| compound | space group | case | functional | remark | formation energy [eV] |
|---|---|---|---|---|---|
| copper zinc oxide (CuZnO2) | #156 | neutral Zn_Cu defect (site 3 of 3), 48-atom cell, from the pure elements | r2SCAN+D3(BJ) | - | -2.08 |
| GeSi3O8 | #47 | neutral O_i defect, 36-atom cell, from the pure elements | DFT (PBEsol) | - | 4.29 |
| ZrTiS4 | P-3m1 | neutral Zr vacancy, 24-atom cell, from the pure elements | PBE+D3(BJ) | - | 8.94 |
| tantalum tungsten molybdenum phosphide (TaWMo2P4) | #38 | neutral W_Mo defect (site 1 of 2), 24-atom cell, from the pure elements | PET-OMat-S (machine-learned potential) | - | 0.50 |
| ruthenium palladium aluminum iodide (RuPd4AlI2) | #139 | neutral V_Ru defect, 32-atom cell, from the pure elements | PET-OMat-S (machine-learned potential) | doubtful: it includes the strain energy of another functional's geometry | 0.12 |
| AlBAs2 | #24 | neutral B_As defect (site 1 of 3), 32-atom cell, from the pure elements | SevenNet-l3i5 (machine-learned potential) | - | 1.31 |
| GaAl2P2As | #156 | neutral Cu_i defect, 24-atom cell, from the pure elements | PBE+D3(BJ) | doubtful: it includes the strain energy of another functional's geometry | 2.05 |
| gallium niobium selenide (GaNb4Se8) | #216 | neutral Ga_i defect, 26-atom cell, from the pure elements | LAK | doubtful: it includes the strain energy of another functional's geometry | 1.96 |
| chromium trioxide | #40 | neutral V_Cr defect, 32-atom cell, O-rich | r2SCAN meta-GGA | doubtful: it includes the strain energy of another functional's geometry | 2.63 |
| Sr4Pt3AuAs4 | Pmm2 | neutral Pt vacancy (site 2 of 3), 24-atom cell, from the pure elements | DFT (PBEsol) | doubtful: it includes the strain energy of another functional's geometry | 1.02 |
| SiGe | Pmma | neutral Si interstitial, 32-atom cell, Si-rich | DFT (PBE) | - | 3.76 |
| intermetallic TaAl | #166 | neutral V_Ta defect, 32-atom cell, Ta-rich | LAK | doubtful: it includes the strain energy of another functional's geometry | 2.12 |
| GaAlPSb | R3m | neutral Sb vacancy, 28-atom cell, from the pure elements | DFT (PBE) | - | 2.11 |
| TaCoSb | F-43m | neutral Ta vacancy, 24-atom cell, from the pure elements | r2SCAN meta-GGA | doubtful: it includes the strain energy of another functional's geometry | -2.97 |
| ScGaYAlN4 | #6 | neutral Y_Sc defect, 32-atom cell, from the pure elements | DFT-LDA | doubtful: it includes the strain energy of another functional's geometry | 0.24 |
| B20 AuBe | - | neutral B_i defect, 32-atom cell, Be-rich | r2SCAN meta-GGA | doubtful | 1.80 |